| crystal | symmetry | functional | magnetic moment [μB/atom] |
|---|---|---|---|
| Nb$_2$O$_6$Sr | Pm$\bar{3}$, cubic | r2SCAN+rVV10 | 0.00 |